the first transition state in the aqueous cleavage of the Zn-Se bond of Zn(OH)(H2O)2-SeH (a cluster model of ZnSe) by HCl, 3 further explicit waters, etchant at 1 mol/L, its parts already together, a path on which the metal first binds the new group; at this point: Zn-Cl forms; B3LYP-D4/C-PCM; Zn-Se bond distance (bond to the leaving group): 2.390 angstrom; magnitude of the imaginary wavenumber: 66 1/cm; zinc–chlorine separation along the forming bond: 2.986 angstrom; angle between the forming bond and the leaving-group bond: 89 °